Calculated properties

Task: estimate the PBEsol (partly with r2SCAN force constants) + T-matrix and Boltzmann transport result for the point defect Hᵢ in 4H-SiC (4H host, orientation-averaged, 1×10²⁰ defects per cm³ in charge state +1, scattering by free electrons and holes omitted) (remark: the same calculation in r2SCAN missed its lab check on dopants that give free carriers; the defect's scattering is probably a little low; rough, as an atom is too loosely held to be harmonic; rough, as it relaxed to another structure than r2SCAN's; that move may be an artifact of one k-point; rough, as its distortion may be an artifact of one k-point).
Answer: κ_L (300 K, massless defect, IFC perturbation only) 305 W m-1 K-1